reaction of Si(NH$_2$)$_2$F-NHSiH$_3$ (SiN cluster model) with liquid water to break the Si-N bond, associative mechanism, in pure water, 2 extra water molecules treated explicitly by r²SCAN-D4/SMD//B3LYP-D4 (remark: this method missed its lab check) → ΔG(separated reactants → adduct Int4) at 25 °C -0.2 kJ/mol, relative free energy ΔG of the Si–N bond-breaking transition state TS5 at 25 °C (separated reactants taken as zero) 19.4 kJ/mol, G(product complex) − G(separated reactants) at 25 °C -73.1 kJ/mol
H$_3$O⁺-promoted acid hydrolysis of the Si–N bond at the Si(NH$_2$)$_2$-NH unit of the silicon nitride model ring Si(NH$_2$)$_2$NH(SiH$_2$NH) in water, 3 added explicit waters, c(etchant) = 1 mol/L, along the associative path by ωB97M-V/SMD//B3LYP-D4 (remark: this method missed its lab check) → ΔG(separated reactants → adduct Int4) at 25 °C -98.3 kJ/mol, relative free energy ΔG of the Si–N bond-breaking transition state TS5 at 25 °C (separated reactants taken as zero) -94.1 kJ/mol, G(product complex) − G(separated reactants) at 25 °C -167.7 kJ/mol
Si–O bond-breaking reaction with two HF in aqueous etching of SiO$_2$, modeled by the Si(OH)F$_2$-OSiH$_3$ cluster, 3 more waters included explicitly, 1 mol dm⁻³ etchant with its components already associated, proceeds associatively by ωB97M-V/C-PCM//B3LYP-D4 (remark: this method missed its lab check) → ΔG(separated reactants → adduct Int4) at 25 °C 17.4 kJ/mol, free energy of intermediate 5 (adduct) at 25 °C with respect to the separated reactants -8.1 kJ/mol, Gibbs energy of the sixth transition state relative to the separated reactants (Si-O breaks and H transfer, 25 °C) 23.3 kJ/mol, G(product complex) − G(separated reactants) at 25 °C -4.0 kJ/mol
NH$_3$-induced splitting of SiF$_3$-OSi(OH)$_3$ (SiO$_2$ model cluster) at its Si–O bond under aqueous conditions, 3 added explicit waters, c(etchant) = 1 mol/L, along the associative path by PBE0-D3(BJ)/SMD//B3LYP-D4 (remark: this method missed its lab check) → ΔG(separated reactants → adduct Int4) at 25 °C 10.5 kJ/mol, relative free energy ΔG of the Si–O bond-breaking transition state TS5 at 25 °C (separated reactants taken as zero) 21.6 kJ/mol, G(product complex) − G(separated reactants) at 25 °C -1.0 kJ/mol
Ge(OH)$_2$F-OSiH$_3$ + HF + H$_3$O⁺ reaction (aqueous, Ge-O cleavage, SiGe oxide cluster model), 3 more waters included explicitly, 1 mol dm⁻³ etchant with its components already associated, proceeds associatively by ωB97M-V/SMD//B3LYP-D4 (remark: this method missed its lab check) → ΔG(separated reactants → adduct Int4) at 25 °C 5.1 kJ/mol, free energy of intermediate 5 (adduct) at 25 °C with respect to the separated reactants 16.5 kJ/mol, free energy of the sixth transition state (Ge-O bond breaking) relative to the isolated reactants at 25 °C 31.6 kJ/mol, G(product complex) − G(separated reactants) at 25 °C 15.6 kJ/mol
HCl-induced splitting of GeF$_3$-OGe(OH)$_3$ (GeO$_2$ model cluster) at its Ge–O bond under aqueous conditions, 3 more waters included explicitly, 1 mol dm⁻³ etchant with its components already associated, proceeds associatively by r²SCAN-D4/SMD//B3LYP-D4 (remark: this method missed its lab check) → ΔG(separated reactants → adduct Int4) at 25 °C -35.1 kJ/mol, relative free energy ΔG of the Ge–O bond-breaking transition state TS5 at 25 °C (separated reactants taken as zero) -22.3 kJ/mol, G(product complex) − G(separated reactants) at 25 °C -32.8 kJ/mol
the aqueous cleavage of the Si-N bond of Si(NH2)3-NH2 (a cluster model of silicon nitride) by water (helped by HF), 3 further explicit waters, etchant at 1 mol/L, associative path by LC-ωPBE-D3(BJ)/SMD//B3LYP-D4 (remark: this method missed its lab check) → ΔG(separated reactants → adduct Int4) at 25 °C -13.2 kJ/mol, G(TS3, 2 H transfers) − ΣG(isolated reactants) at 25 °C -10.2 kJ/mol, free energy of intermediate 5 (adduct) at 25 °C with respect to the separated reactants -75.7 kJ/mol, relative Gibbs energy of TS4 (Si-N bond breaking, 25 °C, separated reactants set to zero) -29.2 kJ/mol, G(product complex) − G(separated reactants) at 25 °C -112.8 kJ/mol
aqueous cleavage of the Si-N bond of Si(NH2)2F-NHSiH3 (a cluster model of silicon nitride) by NH2OH (by its O), 3 added explicit waters, c(etchant) = 1 mol/L, along the associative path by PBE0-D3(BJ)/SMD//B3LYP-D4 (remark: this method missed its lab check) → ΔG(separated reactants → adduct Int4) at 25 °C -0.5 kJ/mol, Gibbs energy of the fifth transition state relative to the separated reactants (Si-O forms, 25 °C) 32.3 kJ/mol, free energy of intermediate 5 (adduct) at 25 °C with respect to the separated reactants -34.4 kJ/mol, relative Gibbs energy of adduct IM6 at 25 °C (separated reactants = 0) 15.9 kJ/mol, free energy of the seventh intermediate, an adduct, with respect to the isolated reactants at 25 °C 8.8 kJ/mol, Gibbs energy of the eighth transition state relative to the separated reactants (Si-N breaks, 25 °C) 13.7 kJ/mol
the aqueous cleavage of the Si-N bond of Si(NH2)F2-N(SiH3)2 (a cluster model of silicon nitride) by water (helped by H3PO4), 3 further explicit waters, etchant at 1 mol/L, associative path by PBE0-D3(BJ)/SMD//B3LYP-D4 (remark: this method missed its lab check) → ΔG(separated reactants → adduct Int4) at 25 °C -22.7 kJ/mol, G$_{rel}$ (TS5, H transfer, 25 °C, zero at separated reactants) 14.0 kJ/mol, free energy of intermediate 5 (adduct) at 25 °C with respect to the separated reactants -7.3 kJ/mol, free energy of the sixth transition state (Si-N bond breaking) relative to the isolated reactants at 25 °C 16.9 kJ/mol, G(product complex) − G(separated reactants) at 25 °C -48.1 kJ/mol
cleavage of the Si–O bond by H$_3$PO$_4$ in water for the SiF$_3$-OGe(OH)$_3$ cluster model of oxidized SiGe, 3 added explicit waters, c(etchant) = 1 mol/L, along the associative path by LC-ωPBE-D3(BJ)/SMD//B3LYP-D4 (remark: this method missed its lab check) → ΔG(separated reactants → adduct Int4) at 25 °C 24.3 kJ/mol, relative free energy ΔG of the Si–O bond-breaking transition state TS5 at 25 °C (separated reactants taken as zero) 34.0 kJ/mol, G(product complex) − G(separated reactants) at 25 °C 22.4 kJ/mol
Si nitride Si-N bond cleavage by OH⁻ (SiF$_3$-NH$_2$ cluster, aqueous phase), 3 added explicit waters, c(etchant) = 1 mol/L, along the associative path by r²SCAN-D4/SMD//B3LYP-D4 (remark: this method missed its lab check) → ΔG(separated reactants → adduct Int4) at 25 °C -68.4 kJ/mol, relative free energy ΔG of the Si–N bond-breaking transition state TS5 at 25 °C (separated reactants taken as zero) -53.1 kJ/mol, G(product complex) − G(separated reactants) at 25 °C -106.6 kJ/mol
H$_3$PO$_4$-induced splitting of Y(OH)$_2$(H$_2$O)-OY(OH)$_2$(H$_2$O) (Y$_2$O$_3$ model cluster) at its Y–O bond under aqueous conditions, 1 M etchant, 3 more waters treated explicitly, bond from the metal to the incoming group forms first by LC-ωPBE-D3(BJ)/SMD//B3LYP-D4 (remark: this method missed its lab check; includes the metal's uptake of water; the metal may hold too few waters; forms with a further bridge, which can be much lower, were left out) → Gibbs energy of the fourth intermediate relative to the separated reactants (with the bond whole and a new group other than water on the metal, 25 °C) -160.8 kJ/mol, relative free energy ΔG of the Y–O bond-breaking transition state TS5 at 25 °C (separated reactants taken as zero) -113.3 kJ/mol, G(product complex) − G(separated reactants) at 25 °C -120.1 kJ/mol